{"compound": "rutile (titania)", "system": "Ti vacancy (VTi), charge 0, spin 1, about C1 symmetry, nucleus: O with 1 O at 1.21 Å, part of the defect and with the most spin", "method": "HSE06 hybrid DFT", "remark": "the state is in doubt", "p-orbital spin population in the atom's PAW sphere [electrons]": 0.885}
{"compound": "alpha-aluminum oxide", "space_group": "R-3c", "system": "Al vacancy (VAl), charge +3, spin 2, about C1 symmetry, nucleus: O with 3 Al at 1.84 to 1.94 Å, 2.73 Å from the atom with the most spin", "method": "HSE06 hybrid DFT", "remark": "a lower, rearranged state exists; the state is in doubt; the ground state is unsure", "p-orbital spin population in the atom's PAW sphere [electrons]": 0.577}
{"compound": "Si2N2O", "space_group": "Cmc21", "system": "Ti on Si's site, charge -2, spin 1, about C1 symmetry, nucleus: N with 2 Si at 1.64 Å and 1 Ti at 2.08 Å, 2.08 Å from the atom with the most spin", "method": "HSE06 hybrid DFT", "remark": "this charge is never the stable one; the ground state is unsure", "p-orbital spin population in the atom's PAW sphere [electrons]": -0.004}
{"compound": "wurtzite gallium(III) nitride", "space_group": "P63mc", "system": "complex of Ga-site Al and a native N interstitial (Al_Ga–N_i), charge 0, spin 1/2, about C1 symmetry, nucleus: N with 1 N at 1.36 Å, 1 Al at 1.85 Å and 1 Ga at 1.86 Å, part of the defect and with the most spin", "method": "HSE06 hybrid DFT", "p-orbital spin population in the atom's PAW sphere [electrons]": 0.382}
{"compound": "α-quartz SiO2", "space_group": "P3221", "system": "C on Si's site next to interstitial O, charge -1, spin 1/2, about C1 symmetry, nucleus: O with 1 Si at 1.64 Å, part of the defect and with the most spin", "method": "HSE06 hybrid DFT", "remark": "this charge is never the stable one", "p-orbital spin population in the atom's PAW sphere [electrons]": 0.679}
{"compound": "monoclinic hafnia", "system": "complex of Hf-site Ti and the O vacancy (TiHf–VO), charge -1, spin 1/2, on the O site with 3 Hf at a mean 2.08 Å, about C1 symmetry, nucleus: O with 2 Hf at 2.02 to 2.03 Å and 1 Ti at 2.06 Å, 2.06 Å from the atom with the most spin", "method": "HSE06 hybrid DFT", "p-orbital spin population in the atom's PAW sphere [electrons]": -0.005}
{"compound": "InGaZnO4", "space_group": "P2/m", "system": "S on O's site, Ga and Zn ordered in rows, charge +3, spin 1/2, on the O site with 3 In and 1 Zn at a mean 2.12 Å, about C1 symmetry, nucleus: O with 1 S at 1.63 Å, 1 Ga at 1.98 Å and 1 Zn at 2.19 Å, 1.63 Å from the atom with the most spin", "method": "HSE06 hybrid DFT", "remark": "this charge is never the stable one", "p-orbital spin population in the atom's PAW sphere [electrons]": 0.057}
{"compound": "cassiterite (stannic oxide)", "system": "native O interstitial (O_i), charge +1, spin 1/2, about C1 symmetry, nucleus: O with 3 Sn at 2.05 to 2.11 Å, 2.63 Å from the atom with the most spin", "method": "HSE06 hybrid DFT", "p-orbital spin population in the atom's PAW sphere [electrons]": 0.012}